Computed values

compound & case & theory & quadrupole coupling eQVzz/h of ⁶⁹Ga [MHz] & field-gradient asymmetry η & net spin on the atom (in its Voronoi cell) [electrons] & net s spin on the atom (in its PAW sphere) [electrons] & net p spin on the atom (in its PAW sphere) [electrons] & net d spin on the atom (in its PAW sphere) [electrons] \\
\hline
gallium(III) nitride (GaN) & nitrogen on the gallium site, charge +1, spin 1/2, about C3v symmetry, nucleus: Ga with 4 N at 1.91 to 2.04 Å, 2.91 Å from the atom with the most spin, mean of 3 alike & HSE & 28.1 & 0.20 & 0.016 & 0.004 & 0.012 & 0.003 \\